First-principles data

Crystal	Space group	Case	Theory	Remark	Result
Cd3HgS3Te	#25	-	DFT-r2SCAN	-	lattice constant a 4.302 Å; lattice constant b 4.307 Å; lattice constant c 11.98 Å; density 5.699 g/cm³; mean distance to the nearest neighbour 2.595 Å
V2Pd	#129	-	r2SCAN-L	-	theoretical band gap 0.00 eV
CuNiZn2	#123	-	DFT-PBEsol	-	phonon-limited resistivity at 300 K 5.5 μΩ cm
Al2SSe2	#12	-	rev-vdW-DF2	doubtful: two programs disagree under rev-vdW-DF2	mean electron effective mass 0.49 m_e
LiNiTe2	R-3m	-	r2SCAN+rVV10	-	density of states within about 0.2 eV of the Fermi level 0.713 states/eV per atom; mean Fermi velocity 4.200 10⁵ m/s
IrPdCuGa	#216	(001) in-plane biaxial strain of -1%	rev-vdW-DF2	-	density of states within about 0.2 eV of the Fermi level 0.337 states/eV per atom; mean Fermi velocity 5.815 10⁵ m/s; energy relative to the unstrained cell 1.311 meV/atom; mean in-plane stress, positive in tension -1.479 GPa
NaBrF2	#194	-	BLYP	-	mean electron effective mass 0.91 m_e
Sc6InYN8	R3m	-	DFT-r2SCAN	-	formation energy -1.85 eV/atom